Computed values

We ran TASK on HgMgS₂ (R3m) and found that its electron effective mass m* is 0.21 m₀.
When LaMg₂As₂ (P3̄m1) is calculated with HSE, the D(E) averaged from about 0.2 eV below to about 0.2 eV above EF is 0.284 states/eV per atom.
When CdS (greenockite, P63mc) is measured, the refractive index is 2.506 (at 589 nm). When CdS (wurtzite, P63mc) is measured, the electronic permittivity is 5.31. We ran r²SCAN+D4 on cadmium sulfide (CdS) (P4₂/mnm) and found that its lowest q = 0 optical phonon frequency ν_opt (minus sign if imaginary) is 11.06 1/cm, its mean high-frequency relative permittivity is 5.162 and its orientationally averaged refractive index in the long-wavelength limit is 2.272.
When Al₂In₅As₄Sb₃ (R3m) is calculated with SevenNet-l3i5 (machine-learned potential), the V/N is 30.7 A^3/atom.
When V₂ScN₃ (Immm) (using the ScTi₂N₃ cell parameters) is calculated with BEEF-vdW, the calculated energy gap is 0.00 eV.
We ran OFR2 on Ti₃C₂N (P3̄m1) and found that its D(E) averaged from about 0.2 eV below to about 0.2 eV above EF is 0.233 states/eV per atom.
We ran r²SCAN on GaHg₂AgS₄ (I4̄2m) and found that its directional harmonic mean hole mass ⟨1/mh*⟩⁻¹ is 0.287 m₀.
When AlIn₇N₄P₄ (P3m1) is calculated with GGA-PBEsol (remark: without LO-TO splitting), the highest Γ-point phonon frequency is 538 1/cm.
When Au2ZnSiS4 (Pmn21) is calculated with PET-MAD-S 1.6 (machine-learned potential), the V/N is 21.0 A^3/atom.
When Sr₂SbSnP (P2₁/m) is calculated with rMS-RPBEl, the directional harmonic mean hole mass ⟨1/mh*⟩⁻¹ is 1.703 m₀.
When Be₂MgAs₂ (P3̄m1) is calculated with vdW-DF2, the V/N is 17.0 A^3/atom.
When RbLiZnF6 (P312) is calculated with GGA-PBEsol, the K0 is 27 GPa.
We ran DFT-LDA on SnPt₄Zr (F4̄3m) and found that its K0 is 227 GPa.
We ran MACE-MPA-0 (machine-learned potential) on CuPdSbO (P4/nmm) (using the PdCuAsO cell parameters) and found that its lowest q = 0 optical phonon frequency ν_opt (minus sign if imaginary) is 27.89 1/cm.
We ran LDA (VWN) on GaZr₄N₃ (Pm3̄m) and found that its D(E) averaged from about 0.2 eV below to about 0.2 eV above EF is 0.374 states/eV per atom.
We ran vdW-DF3-opt2 on Cu₂ScY (Fm3̄m) and found that its D(E) averaged from about 0.2 eV below to about 0.2 eV above EF is 0.630 states/eV per atom and its mean Fermi velocity ⟨vF⟩ is 4.568 10⁵ m/s.
When SnAs3 (Pmm2) is calculated with HSE, the D(E) averaged from about 0.4 eV below to about 0.4 eV above EF is 0.315 states/eV per atom.
When BaPt2In (R-3m) is calculated with HSEsol+SOC, the V/N is 25.2 A^3/atom.
When Au₂PtHf (P4/mmm) is calculated with MS2, the calculated energy gap is 0.00 eV.
When Ti3WAl4 (C2/m) is calculated with HSE, the E_f is -0.36 eV/atom.
When Zn₃Mg₂S₄Se (I4̄m2) is calculated with PBE0, the calculated energy gap is 4.16 eV.
We ran HSE on Zn₂NiHf (F4̄3m) and found that its K0 is 132 GPa.
When SnAgPt₂ (Fm3̄m) is calculated with PET-MAD-S 1.6 (machine-learned potential), the E_f is -0.25 eV/atom.
When Se₂Te (C2) is calculated with rVV10 (remark: doubtful: it relaxed to a cell whose proportions differ from the given one's by over 8%), the E_f is -0.02 eV/atom.